First-principles data

Within DFT (r2SCAN), a Ga atom (bonded to 4 O; 2.51 Å from the defect) at interstitial H (charge -1; as H on metal; nearest metals Ga at 1.7 Å, Zn at 1.7 Å, Ga at 2.5 Å, In at 3.5 Å and In at 3.6 Å) in a-InGaZnO (In:Ga:Zn = 2:3:1) (remark: not checked against measurements; a learned potential made the glass; usually not the lowest form at this charge; includes a lasting rearrangement of the glass; without the cell's charged background, about 0.2 eV higher per unit of positive charge; with the core hole its sign may differ) is found to have a Ga 1s binding energy shift in the initial-state approximation, relative to the Ga mean in the pristine film of 0.03 eV and an initial-state contribution to the Ga 1s binding energy shift, referenced to the same atom with no defect present of 0.02 eV. Within DFT (r2SCAN), a Ga atom (bonded to 5 O; to 4 O without the defect; 3.66 Å from the defect) at interstitial H (charge -1; as H on metal; nearest metals Ga at 1.6 Å, Zn at 2.5 Å, Zn at 3.0 Å, Zn at 3.1 Å and Zn at 3.2 Å) in amorphous Ga-Zn oxide (Ga:Zn = 2:1) (remark: not checked against measurements; a learned potential made the glass; usually not the lowest form at this charge; without the cell's charged background, about 0.2 eV higher per unit of positive charge; with the core hole its sign may differ) is found to have a Ga 1s binding energy shift in the initial-state approximation, relative to the Ga mean in the pristine film of -0.54 eV and an initial-state contribution to the Ga 1s binding energy shift, referenced to the same atom with no defect present of -0.49 eV.